Computed values

With r²SCAN+rVV10, we obtain for the Mössbauer hyperfine parameters of 189Os in OsRb2O3 (P63/m, hexagonal) a quadrupole coupling (Os) of 5.17 mm/s, a field gradient Vzz (Os) of 7.26 ×10²¹ V/m² and a field gradient's asymmetry (Os) of 0.00. Calculations on the Mössbauer hyperfine parameters of 189Os in OsSe2Br12 (C2/m, monoclinic) with r²SCAN+rVV10 yield a quadrupole coupling (Os) of -24.97 mm/s, a field gradient Vzz (Os) of -35.1 ×10²¹ V/m² and a field gradient's asymmetry (Os) of 0.29. Calculations on the Mössbauer hyperfine parameters of 189Os in Os2SrO8 (C2/m, monoclinic) with r²SCAN+rVV10 yield a quadrupole coupling (Os) of 7.32 mm/s, a field gradient Vzz (Os) of 10.3 ×10²¹ V/m² and a field gradient's asymmetry (Os) of 0.10. Calculations on the Mössbauer hyperfine parameters of 189Os in Os2FeK3O9 (P-3m1, trigonal) with DFT-r2SCAN yield a quadrupole coupling (Os) of -1.79 mm/s, a field gradient Vzz (Os) of -2.52 ×10²¹ V/m² and a field gradient's asymmetry (Os) of 0.00.